compound  space group  case  functional  remark  result
Cu2Al3  P-3m1  C at a vacancy of Cu near Cu on Al's site, single substitution at one Al site, Wyckoff 2d  DFT-r2SCAN  not checked against measurements; a lower pair with a displaced host atom isn't counted; may depend on the cell's size  defect formation energy relative to the lowest-energy C site at the Cu-rich limit where a native defect becomes spontaneous 0.00 eV; defect formation energy relative to the lowest-energy C site at the Al-rich limit where a native defect becomes spontaneous 0.79 eV; formation energy relative to the most stable C site, at the midpoint of the chemical potential range 0.39 eV
NbSi2  P6222  interstitial C next to a vacancy of Nb, in a hole beside the vacant site  DFT-PBEsol  not checked against measurements  defect formation energy relative to the lowest-energy C site at the Nb-rich limit where a native defect becomes spontaneous 4.40 eV; defect formation energy relative to the lowest-energy C site at the Si-rich limit where a native defect becomes spontaneous 0.00 eV; formation energy relative to the most stable C site, at the midpoint of the chemical potential range 1.64 eV
Al2Sc  Fd-3m  pair made of an interstitial C atom and a Sc-site vacancy  DFT-r2SCAN  not checked against measurements; a host atom left its site as it relaxed; only metastable, as the same atoms are lower as a pair  defect formation energy relative to the lowest-energy C site at the Al-rich limit where a native defect becomes spontaneous 0.96 eV; defect formation energy relative to the lowest-energy C site at the Sc-rich limit where a native defect becomes spontaneous 3.09 eV; formation energy relative to the most stable C site, at the midpoint of the chemical potential range 2.02 eV